Calculated properties

| Crystal | Space group | System | Theory | Remark | Result |
|---|---|---|---|---|---|
| ThInPo | P-3m1 | - | r²SCAN | - | heat of formation -0.72 eV/atom |
| La2BiI2 | R-3m | - | rev-vdW-DF2 | - | net spin moment 0.00 μB/atom |
| CaBeF4 | Cmcm | - | r²SCAN | - | net spin moment 0.00 μB/atom |
| SrNi2Ge2(103) | I4/mmm | without spin polarization | r²SCAN+rVV10 | - | electron work function 3.59 eV |
| Si: silicon with 1 Cu and 2 H added, and 1 Si removed, in charge state −1, structure abd01a | - | - | PBEsol | - | energy relative to the starting structure 0.01 eV |
| MgAlF5 | C2/c | - | r²SCAN | - | heat of formation -3.81 eV/atom |
| Mg2AlO2(BO3) | P2/m | - | r²SCAN | - | atomic volume 9.2 Å³/atom |
| niobium-doped MoSe2 with a dopant concentration of 10^19.6 cm⁻³, annealed at 425 °C after growth at 900 °C, an anion share of 0.3 and a hydrogen partial pressure of 10^−3.5 bar | - | - | r²SCAN | an upper limit | base-10 logarithm of the compensating charge per cubic centimeter 12 |
| Si–Si dimer doubly occupied by fluorine (one atom on each side) | - | - | GGA-PBE | - | strain and crowding energy E_strain+crowding 0.33 eV per dimer; ionization potential 6.40 eV |
| fourfold-coordinated N adjacent to Nb in a 5 nm HfO2 film on 3 nm of SiO2 | - | - | r²SCAN (Freysoldt) | - | binding energy E_bind 0.751 eV; memory window 2.61 V; log₁₀(t_ret/s) 2.88; log10 erase time (s) -5.15 |
| BeZrN2 | P3m1 | - | r²SCAN | - | theoretical bandgap 2.32 eV |
| LiPa9 | C2/m | - | r²SCAN | - | atomic volume 24.3 Å³/atom |